Computed values

[MACE-MPA-0 (machine-learned potential)] SeSn3Te2 (P-3m1), (11-20) facet, 8.7 Å film: surface formation energy = 0.2 J m⁻²
[optB88-vdW] gamma2-Al8Mn5 (R3m), substitutional silver impurity at the manganese site (next to 6 Al and 6 Mn), 1 in 10 (remark: doubtful): M_tot per cell = 19.61 μ_B